Calculated properties

reaction [Ge(OH)6]²⁻ + C2H5NO2 ⇌ [Ge(C2H4NO2)(OH)5]²⁻ + H2O in aqueous solution, ligand, in any protonation state: glycinate; ωB97M-V/SMD//B3LYP-D4 with 12 explicit outer waters plus a DLPNO-CCSD(T) correction found without them (remark: not checked against measurements, and ωB97M-V/SMD's mean absolute error on binding constants is 1.8 log units); log_10 K (25 °C): 2.1
the aqueous equilibrium [Sb(HO2)(OH)5]⁻ + H2O2 ⇌ [Sb(HO2)2(OH)4]⁻ + H2O, ligand, in any protonation state: peroxide; ωB97M-V/SMD//B3LYP-D4 with 12 explicit outer waters (remark: not checked against measurements, and ωB97M-V/SMD's mean absolute error on binding constants is 1.8 log units); log_10 K (25 °C): 0.0; standard reaction free energy ΔG° at 25 °C: -0.2 kJ/mol
[PtCl2(OH)2(H2O)2](aq) + H⁺(aq) + Cl⁻(aq) = [PtCl3(OH)(H2O)2](aq) + H2O; ωB97M-V/SMD//B3LYP-D4 with 12 explicit outer waters (remark: not checked against measurements, and ωB97M-V/SMD's mean absolute error on binding constants is 1.8 log units); log_10 K (25 °C): 4.9; standard reaction free energy ΔG° at 25 °C: -27.9 kJ/mol
the aqueous equilibrium [VO2F(OH)]⁻ + HF ⇌ [VO2F2]⁻ + H2O; r2SCAN-D4/SMD//B3LYP-D4 with no outer waters (remark: not checked against measurements, and ωB97M-V/SMD's mean absolute error on binding constants is 8.1 log units); log_10 K (25 °C): 6.8
aqueous complexation reaction [RuO(H2O)5]2+ + H2O2 = [Ru(HO2)(OH)(H2O)4]2+ + H2O, ligand, in any protonation state: peroxide; r2SCAN-D4/SMD//B3LYP-D4 with 12 explicit outer waters (remark: not checked against measurements, and ωB97M-V/SMD's mean absolute error on binding constants is 1.8 log units); log_10 K (25 °C): 9.2
complexation reaction [Hf(OH)4(H2O)2] + H2O2 ⇌ [Hf(HO2)(OH)3(H2O)2] + H2O in aqueous medium, ligand, in any protonation state: peroxide; LC-ωPBE-D3(BJ)/SMD//B3LYP-D4 with no outer waters (remark: not checked against measurements, and ωB97M-V/SMD's mean absolute error on binding constants is 8.1 log units); log_10 K (25 °C): -0.6
complexation reaction [Ti(OH)4(H2O)2] + H4SiO4 ⇌ [Ti(H3SiO4)(OH)3(H2O)2] + H2O in aqueous medium, ligand, in any protonation state: silicate; ωB97M-V/C-PCM//B3LYP-D4 with no outer waters (remark: not checked against measurements, and ωB97M-V/SMD's mean absolute error on binding constants is 8.1 log units); log_10 K (25 °C): 4.3
complexation reaction [Si(OH)4] + C3H6O3 ⇌ [Si(C3H5O3)(OH)3] + H2O in aqueous medium, ligand, in any protonation state: L-lactate; ωB97M-V/SMD//B3LYP-D4 with no outer waters (remark: not checked against measurements, and ωB97M-V/SMD's mean absolute error on binding constants is 8.1 log units); log_10 K (25 °C): -2.3; standard reaction free energy ΔG° at 25 °C: 13.1 kJ/mol
[MoO4]2- + C2H4O2 = [MoO3(C2H3O2)(OH)]2- (aqueous), ligand, in any protonation state: acetate; r2SCAN-D4/SMD//B3LYP-D4 with no outer waters (remark: not checked against measurements, and ωB97M-V/SMD's mean absolute error on binding constants is 8.1 log units); log_10 K (25 °C): -2.3
ligand exchange [TaO(OH)3(H2O)2] + C3H6O3 → [Ta(C3H4O3)(OH)3(H2O)] + 2 H2O in water, ligand, in any protonation state: L-lactate; PBE0-D3(BJ)/SMD//B3LYP-D4 with no outer waters (remark: not checked against measurements, and ωB97M-V/SMD's mean absolute error on binding constants is 8.1 log units); log_10 K (25 °C): 10.3
the aqueous equilibrium [MoOCl(OH)2(H2O)2] + Cl⁻ + H⁺ ⇌ [MoOCl2(OH)(H2O)2] + H2O; ωB97M-V/SMD//B3LYP-D4 with 12 explicit outer waters (remark: not checked against measurements, and ωB97M-V/SMD's mean absolute error on binding constants is 1.8 log units); log_10 K (25 °C): -0.5; standard reaction free energy ΔG° at 25 °C: 2.8 kJ/mol
complexation reaction [TaO(OH)3(H2O)2] + NH3 ⇌ [TaO(NH3)(OH)3(H2O)] + H2O in aqueous medium; ωB97M-V/SMD//B3LYP-D4 with no outer waters (remark: not checked against measurements, and ωB97M-V/SMD's mean absolute error on binding constants is 8.1 log units); log_10 K (25 °C): 4.1; standard reaction free energy ΔG° at 25 °C: -23.4 kJ/mol